DFT results

Calculations on the NV⁻ defect in diamond containing 2.5% carbon-13 and strained by (+1, +1, +1)% with PBE (216 sites) and PyCCE yield a ¹³C Fermi contact term at C1 of 114 MHz, a nuclear-spin memory qubits per defect center of 0.890 and a T2* of 0.580 µs.
Calculations on the VV⁰ defect in cubic SiC with one Sn atom in a back position and isotopic abundances of 2% for ¹³C and 0.5% for ²⁹Si with PBE (216 sites) and PyCCE yield a ¹³C Fermi contact term at C1 of 78.3 MHz, a nuclear-spin memory qubits per defect center of 0.311 and a T2* of 2.05 µs.